{"compound": "gaseous AlMe2(dmp)", "system": "name: (3-dimethylaminopropyl)dimethylaluminium", "method": "ωB97X-D3(BJ)", "Hirshfeld charge on Al [e]": 0.42, "Hirshfeld charge per methyl ligand [e]": -0.25, "Hirshfeld charge on the 3-dimethylaminopropyl ligand [e]": 0.07}